Compound & Symmetry & Functional & Binding energy of the lowest direct exciton [eV] & Reflectance at 589 nm [%] & Refractive index at 589 nm \\
\hline
GeH$_4$ & C2/c & G0W0+BSE & 0.817 & 12.21 & 2.074 \\